Calculated properties

With r²SCAN+rVV10, we obtain for orthorhombic La2BaTe4 (space group Cmcm) a field gradient Vzz (Ba) of 7.20 ×10²¹ V/m², a field gradient's asymmetry (Ba) of 0.35, a quadrupole coupling size (Ba) of 41.1 MHz, a highest NQR line (Ba) of 21.0 MHz, a field gradient Vzz (La) of -5.30 ×10²¹ V/m² and a field gradient's asymmetry (La) of 0.35.
Calculations on Fe4OF7 (space group Cmc21) with r²SCAN+U shifted to the HSE06 gap yield a refractive index at long wavelengths of 1.69, an electronic permittivity of 2.86, a refractive index at 589 nm of 1.77, a birefringence at long wavelengths of 0.182, a birefringence at 589 nm of 0.248 and an onset of direct absorption at 1 per μm of 2.22 eV.
With r²SCAN+rVV10, we obtain for rhombohedral Bi2Sn4P (space group R-3m) an interband ε2 (0.5 eV) of 104, an interband ε2 (0.75 eV) of 116, an interband ε2 (1 eV) of 128, an interband ε2 (1.25 eV) of 94, an interband ε2 (1.5 eV) of 55 and an interband ε2 (2 eV) of 25.
Calculations on TaNb2W (space group Fm-3m) with r²SCAN yield a volume of 17.4 Å³/atom.